First-principles data

Formula  Case  Theory  Remark  Result
a free-standing (101) film of 5 cation layers cut from tetragonal (P42/nmc) HfO2  indexed on a 3.6 × 3.6 × 5.2 Å cell, with 1 × (O replaced by 2 F) on each face per 45 Å² cell  r2SCAN on r2SCAN+rVV10 geometries  not checked against measurements; the bare film is only metastable; it may have no barrier to the lower form; only metastable  energy change from the bare film (per O replaced by 2 F, taking up HF and giving off H2O, negative if favorable) -2.633 eV
a free-standing (001) film of 6 cation layers cut from polar orthorhombic (Pca21) Hf0.5Zr0.5O2  polar axis c, Hf and Zr in alternate planes, with 1 HF taken up on each face per 26 Å² cell, faces named by its polarization as cut  r2SCAN on r2SCAN+rVV10 geometries  not checked against measurements; the film left that phase as it relaxed, and what it became depends on the search; rough, as the bare film leaves this phase  energy change from the bare film (per HF taken up, negative if favorable) -2.372 eV